[r²SCAN+rVV10] I₄LiMnNa (space group I4̄): formation energy = -1.34 eV per atom
[LDA] CsHSe (space group R3m), (112̄0)-oriented surface, 11.2 Å thick: surface energy = 0.21 J/m²
[optB88-vdW] 6R-TaSe2 (space group R3m), W substituting for Ta (site 1 of 2), 1 in 8 (remark: doubtful: it includes the strain energy of another functional's geometry): substitution energy = 1.62 eV
[HSE06] ScAu8Ag2, (100) film, about 14 Å thick (on the ordered crystal's own axes): computed band gap = 0.00 eV
[PET-MAD-S 1.6 (machine-learned potential)] Zr2Pt2AlBi (space group I-42d): volume = 21.5 Å³ per atom
[HSE06] AgAs₂Ga₃Se₂ (space group P4̄m2), point defect Al_Ga (next to 2 As and 2 Se), substituted fraction x = 1/12: computed widest gap near the Fermi level = 1.051 eV, computed gap between filled and empty levels = 1.051 eV
[AM05] Co₅Ir₂Rh₃ (space group P3m1), point defect Fe_Co (site 3 of 5), 20% Fe-doped: density of states within about 0.4 eV of the Fermi level = 1.307 states/eV per atom, spin polarisation near the Fermi level = -9.97 %, net spin moment of the cell = 9.343 μB, largest spin moment on one atom = 2.503 μB
[r²SCAN] YSc4Al3N8 (space group R3m): lattice constant a = 3.109 Å, lattice constant c = 60.77 Å
[LDA] S₅Se₅Sn₄Ti (space group Cm), two-dimensional crystal, layer number N = 1 (remark: doubtful): electron affinity = 5.88 eV
[HSE06] Br₄Cs₂I₂Pd (space group I4/mmm), neutral point defect I_Br, simulation box of 36 atoms: computed widest gap near the Fermi level = 1.383 eV, computed gap between filled and empty levels = 1.383 eV
[HSE06] CuSe₃SrY (space group P2₁/m): computed band gap = 1.61 eV
[r²SCAN+rVV10] Pb3O4 (space group P42/mbc), P substituting for O (site 1 of 2), 1 in 16: net spin moment of the cell = 1 μB, largest spin moment on one atom = 0.434 μB
[PET-OMAD-S+D3(BJ) (machine-learned potential)] Cd₂Mg₂STe₃ (space group Cm): shear modulus (Hill average) = 12.43 GPa, Young's modulus (Hill average) = 34.13 GPa, Poisson's ratio (Hill average) = 0.372, longitudinal speed of sound in a polycrystal = 3.571 km/s, transverse speed of sound in a polycrystal = 1.609 km/s, elastic Debye temperature = 174.4 K
[optB88-vdW] zircon-type lutetium vanadate (space group I4₁/amd), point defect Pd_V, substituted fraction x = 1/6 (remark: doubtful: it includes the strain energy of another functional's geometry): substitution energy = 10.98 eV
[HSE06] Cd₂K₂O₄Sr (space group C2/m), neutral point defect Oᵢ, simulation box of 27 atoms: computed widest gap near the Fermi level = 2.480 eV, computed gap between filled and empty levels = 2.480 eV
[HSE06] Br₂F₄Rb₂Se (space group I4/mmm), point defect Ba_Rb, substituted fraction x = 1/8 (remark: doubtful): net spin moment of the cell = 1 μB